DFT results

amorphous SiO₂ surface with an OH density of 4.1 nm⁻², reaction O-H* + Ru(EtCp)2 → O-Ru(EtCp)* + EtCpH (Ru(EtCp)2 = bis(ethylcyclopentadienyl)ruthenium) at a full inhibitor layer of trimethoxy(propyl)silane (bound by Si(nPr)(OMe)3 + H* → SiC5H13O2* + CH4O; 2.8 per nm²), less one molecule per cell,, 1.45 nm² cell, gas at 10 Pa
functional: transition-state theory on HSE06-D3(BJ)//r2SCAN+rVV10
remark: not checked against measurements; one patch of a glass that a learned potential made; the slab has a lower form; with estimated vibrations
log10 of the net rate per site in s⁻¹, ignoring competing reactions (150 °C): -25.3
log10 of the net rate per site in s⁻¹, ignoring competing reactions (250 °C): -21.1
log10 of the net rate per site in s⁻¹, ignoring competing reactions (350 °C): -18.2

amorphous Al2O3 with 7.2 OH per nm², reaction OH* + HCOOH → O2CH* + H2O, 1.11 nm² cell, gas at 10 Pa
functional: transition-state theory on rev-vdW-DF2//r2SCAN+rVV10
remark: this method missed its lab check on sticking probabilities; includes a surface proton's move; one patch of a glass that a learned potential made; other bonds change too; the slab has a lower form; with estimated vibrations
log10 of the net rate per site in s⁻¹, ignoring competing reactions (150 °C): 3.4
log10 of the net rate per site in s⁻¹, ignoring competing reactions (250 °C): 3.5
log10 of the net rate per site in s⁻¹, ignoring competing reactions (350 °C): 3.4
log10 of the net rate per site in s⁻¹, ignoring competing reactions (450 °C): 3.4

amorphous Si3N4 with 4.3 NH2 and 4.3 NH per nm², reaction Mo(PhEt)2 → Mo(PhEt)* + PhEt (Mo(PhEt)2 = bis(ethylbenzene)molybdenum) at a full inhibitor layer of acetylacetone (enol) (bound by Hacac + NH2* → C5H7O2* + NH3; 3.4 per nm²), 1.16 nm² cell, gas at 10 Pa
functional: transition-state theory on r2SCAN+rVV10
remark: not checked against measurements; from a constrained structure, not a true saddle; its edge-sharing tetrahedra may be unusually reactive; one patch of a glass that a learned potential made; the final products' energy is unknown; the slab has a lower form; with estimated vibrations
log10 of the net rate per site in s⁻¹, ignoring competing reactions (150 °C): -90.7
log10 of the net rate per site in s⁻¹, ignoring competing reactions (250 °C): -74.1
log10 of the net rate per site in s⁻¹, ignoring competing reactions (350 °C): -62.7

clean W(110) surface, reaction SiH2I2 → SiH2I* + I* at a full inhibitor layer of (dimethylamino)trimethylsilane (bound by SiMe3(NMe2) → SiC5H14N* + ½ H2; 2.0 per nm²), 1.48 nm² cell, gas at 10 Pa
functional: transition-state theory on optB88-vdW//r2SCAN+rVV10
remark: not checked against measurements; from a constrained structure, not a true saddle; other bonds change too; the inhibitors move aside, over an unknown barrier; the top may be a constrained point on the way into the layer; with estimated vibrations
log10 of the net rate per site in s⁻¹, ignoring competing reactions (250 °C): -4.1
log10 of the net rate per site in s⁻¹, ignoring competing reactions (400 °C): -3.4
log10 of the net rate per site in s⁻¹, ignoring competing reactions (550 °C): -2.9

clean Ru(0001) surface, reaction [C2H3O2]* + Ru(EtCp)(NC4H4) → EtCp* + [C2H3O2]Ru(NC4H4)* (Ru(EtCp)(NC4H4) = (ethylcyclopentadienyl)(pyrrolyl)ruthenium) at a full inhibitor layer of acetic acid (bound by AcOH → C2H3O2* + ½ H2; 7.6 per nm²), 1.57 nm² cell, gas at 10 Pa
functional: transition-state theory on r2SCAN+rVV10
remark: not checked against measurements; from a constrained structure, not a true saddle; the final products' energy is unknown; with estimated vibrations
log10 of the net rate per site in s⁻¹, ignoring competing reactions (150 °C): -87.2
log10 of the net rate per site in s⁻¹, ignoring competing reactions (250 °C): -70.8
log10 of the net rate per site in s⁻¹, ignoring competing reactions (350 °C): -59.6